{"formula": "La2N2Te", "sg": "C2/c", "xc": "r2SCAN", "shear modulus [GPa]": 43.0, "Young's modulus [GPa]": 108, "Poisson ratio": 0.25, "density [g/cm³]": 6.53, "hydrostatic bulk modulus [GPa]": 70.3, "universal anisotropy index": 0.53}
{"formula": "MgNi4Al8", "sg": "I4/mmm", "xc": "r2SCAN", "shear modulus [GPa]": 76.6, "Young's modulus [GPa]": 192, "Poisson ratio": 0.26, "density [g/cm³]": 4.39, "hydrostatic bulk modulus [GPa]": 131, "universal anisotropy index": 0.23}